Cu4Ti11S24 (R-3), (3-2-12) surface; r2SCAN; surface energy: 0.43 J/m2
CaHf(BO3)2 (R-3); r2SCAN, of the electrons alone, at long wavelengths; birefringence: 0.124; refractive index: 1.790